DFT results

Crystal & Space group & Functional & Formation energy per atom [eV atom⁻¹] \\
\hline
double perovskite ReBa$_2$LiO$_6$ & - & DFT (r2SCAN) & -2.58 \\
monoclinic ThCaI$_4$Br$_2$ & C2 & PET-MAD-S 1.6+D3(BJ) (machine-learned potential) & -1.98 \\
AgAu5Sn2 & I4/mmm & r2SCAN+SOC & 0.03 \\
monoclinic AlCoLa & C2/m & DFT (r2SCAN) & -0.33 \\
chalcopyrite MgGeAs$_2$ & - & N12 & -0.17 \\
orthorhombic SnHgAg$_2$Se$_2$Te$_2$ & Fmm2 & PET-OMat-S (machine-learned potential) & -0.20 \\
ZrNbMoPd & F-43m & SCAN & -0.27 \\
monoclinic SrH$_2$PbO$_2$Br$_2$ & Cm & RPA@r2SCAN & -1.71 \\